First-principles data

compound; space group; case; method; remark; result
pair of neutral Lu and Ir atoms in vacuum; -; ΔE = E_pair − ΣE_atom, lowest electronic state identified; scalar-relativistic MP2; "not checked against measurements; lacks spin-orbit coupling, which matters here"; interatomic potential energy U(r) at r = 1.1 Å 156.3 eV
bare amorphous InGaZnO4 surface; -; "etch step *In + *OH + HBr(g) → *In-Br + H2O(g) (HBr turning OH into H2O, with its Br going to In; once the site has reacted with 1 HBr), surface area of 1.16 nm² per cell"; transition-state theory on HSE06-D3(BJ)//r2SCAN+rVV10; "not checked against measurements; one patch of a glass that a learned potential made; the reference surface relaxed to a lower form"; "log10 of the gas-surface reaction rate per open site in s⁻¹ at 1 Torr and 600 °C, gas phase as the initial state 3.9; log10 of the unimolecular rate constant in s⁻¹ at 25 °C, adsorbed state to transition state 5.9; log10 of the unimolecular rate constant in s⁻¹ at 250 °C, adsorbed state to transition state 8.7; log10 of the unimolecular rate constant in s⁻¹ at 600 °C, adsorbed state to transition state 10.2"
fluorinated monoclinic HfO2(-111), with 18.3 F per nm²; -; etch step *HfF5 + *O + HF(g) + H2O(g) → *HfF5-F + *O-H + H2O(g) (HF splitting its H-F bond over HfF5 and O, with H2O as the proton's relay), 1.31 nm² cell; ωB97M-V//r2SCAN+rVV10; "not checked against measurements; a barrierless path may exist; a higher saddle may lie on the way; other bonds change too; the saddle covers only a later part of the step; the saddle may be that of another motion; the surface is metastable, as it has a lower form"; "energy barrier from the start of the reaction path 1.22 eV; TS energy relative to separated reactants -0.71 eV; max_(i<j) (E_j − E_i) along the reaction path, including desorption 2.05 eV"
carbon at the Σ5 (310)[001] symmetric tilt grain boundary in fcc iridium; -; 0.94 nm² per solute atom; DFT (PBEsol); only its sign in r2SCAN was checked against measurements; Rice-Wang embrittlement energy per solute atom, signed negative for embrittlers and positive for cohesion enhancers, solute at its lowest-energy site on either fracture surface -0.91 eV
SiF adsorbed on Si/Ti-terminated C54-TiSi2(131) (axes a < b < c); -; -; rev-vdW-DF2; some starts fell apart, so it may be short-lived; "net atoms-in-molecules (AIM) charge of the adsorbate -0.38 e; ΔΦ_ads at an area of 1.11 nm² per adsorbate 0.35 eV; highest harmonic wavenumber of the adsorbate 807 cm⁻¹"
a single Ru adatom at an A step (with a square microfacet) of Co(0001); -; -; transition-state theory on RPBE; the same calculation in r2SCAN+rVV10 missed its lab check on barriers; "Γ_edge per path for hops along the step foot at 25 °C 3.9e+06 s⁻¹; Γ_edge per path for hops along the step foot at 100 °C 5.9e+07 s⁻¹; Γ_edge per path for hops along the step foot at 250 °C 1.3e+09 s⁻¹; Γ_edge per path for hops along the step foot at 400 °C 7.2e+09 s⁻¹"
alpha-quartz SiO2; P3221; Cr on Si's site, charge +1, spin 1/2, about C2 symmetry, nucleus: Cr with 4 O at 1.67 to 1.68 Å, part of the defect and with the most spin; HSE06 hybrid DFT; not checked against measurements; "C_Q(⁵³Cr) 30.7 MHz; asymmetry parameter of the electric-field-gradient (EFG) tensor 0.15"
reaction Cu(acac)2* + O* → Cu(acac)* + CH3C(O)2CHC(CH3)O* on Cu(111); -; acac: acetylacetonate; r2SCAN+rVV10//rev-vdW-DF2; "the same calculation in rev-vdW-DF2 missed its lab check; the saddle is only one stage's, and another may be higher; DFT didn't follow the whole path"; E_a relative to separately adsorbed reactants 0.74 eV
gas-phase dissociation 1-C4F8⁺ → CF3CF2CFCF⁺ (rearranged) + F; -; parent molecule: octafluoro-1-butene; ωB97M-V//ωB97X-D3(BJ); not checked against measurements; E_diss at 0 K 2.67 eV
gas-phase dissociation ZnH(NEtMe) → Zn(NEtMe) + H; -; -; CCSD(T)//ωB97X-D3(BJ); not checked against measurements; BDE(0 K) 3.52 eV
β-Si3N4(0001) with 6.0 NH2 and 6.0 NH per nm²; -; "etch step (*N)2SiF2 + MeOH(g) → (*N)SiF2(OCH3) + *NH (MeOH breaking the Si-N back bond; once the site has reacted with 1 HF; the site also has a dative bond to *NH2), 1.50 nm² cell"; HSE06-D3(BJ)//r2SCAN+rVV10 with a ωB97M-V cluster correction; "not checked against measurements; other bonds change too"; energy change on forming the product from the separated reactants -1.04 eV
AlN(10-10) surface without adsorbates; -; reaction SiMe3(NMe2) → SiMe3* + NMe2* (dissociative adsorption), A = 0.93 nm² per surface cell; HSE06-D3(BJ)//r2SCAN+rVV10; r2SCAN+rVV10 missed its lab check on barriers; "transition-state energy relative to the adsorbed state 0.28 eV; transition state energy with respect to the isolated reactants -1.84 eV; barrier for the reverse reaction 1.15 eV"